The reaction O-W(NtBu)2(NMe2)* → O-WH(NtBu)2* + MeN=CH2 (β-hydride elimination; following O-H* + W(NtBu)2(NMe2)2 → O-W(NtBu)2(NMe2)* + HNMe2; the grafted W is bonded to one O of the surface) on hydroxylated α-cristobalite SiO2(101) (single silanols, 4.9 OH/nm²) (simulation cell of area 1.63 nm²) was studied in HSE06-D3(BJ)//r2SCAN+rVV10, where its lowest unoccupied level of the slab (after the step, with any gaseous product gone, relative to vacuum) equals -2.04 eV.
Within HSE06-D3(BJ)//r2SCAN+rVV10, the etch step (*Ge)(*GeH)GeCl2 → the surface without it + GeCl2(g) (GeCl2 leaving; once the site has reacted with 1 HCl) on slab of Ge(110) whose top-layer atoms are each capped with one H (in-plane cell area of 1.36 nm²) (remark: its k-points omit Γ, so the gap may be too wide) is found to have a lowest unoccupied level of the slab (after the step, with any gaseous product gone, relative to vacuum) of -3.42 eV.